Simulation summary

YSi₂ (P6/mmm), under biaxial strain of +3% in the (0001) plane
functional: DFT-PBE
density of states within about 0.2 eV of the Fermi level: 0.575 states/eV per atom
energy relative to the unstrained cell: 18.49 meV/atom
mean in-plane stress, positive in tension: 4.986 GPa